Crystal	Symmetry	Case	Method	Result
RbSc$_2$Cl$_7$	No. 65	under biaxial strain of +3% in the (001) plane, other dimensions fixed	DFT-r2SCAN	E$_{strain}$ 14.29 meV per atom; mean biaxial stress (tension positive) 2.670 GPa
WMnNiAl	F-43m	+3% shear strain between [001] and [110]	PET-OMat-S (machine-learned potential)	E$_{strain}$ 3.746 meV per atom; shear stress 3.112 GPa
ZrSn$_2$S$_5$Se	No. 156	-1.6% (0001) biaxial strain	r2SCAN+D3(BJ)	E$_{strain}$ 6.231 meV per atom; mean biaxial stress (tension positive) -2.730 GPa
Ni$_2$Cu$_2$Al	No. 139	-2% (001) biaxial strain	PET-OMat-S (machine-learned potential)	E$_{strain}$ 0.042 meV per atom; mean biaxial stress (tension positive) -0.060 GPa